Calculated properties

r2SCAN run on orthorhombic Sr2Si (Pnma), temperature: 300 finished: c-axis lattice thermal conductivity at room temperature from the Boltzmann transport equation with r2SCAN = 1.51 W/m·K
r2SCAN+rVV10 run on SnGe2As3 (C2/m), temperature: 300 finished: c-axis lattice thermal conductivity at room temperature from the Boltzmann transport equation with r2SCAN = 5.62 W/m·K
r2SCAN+rVV10 run on CdHgTe2 (P-4m2), temperature: 300 finished: c-axis lattice thermal conductivity at room temperature from the Boltzmann transport equation with r2SCAN = 0.79 W/m·K
r2SCAN+rVV10 run on ZrCuAgTe3 (C2/m), temperature: 300 finished: c-axis lattice thermal conductivity at room temperature from the Boltzmann transport equation with r2SCAN = 0.85 W/m·K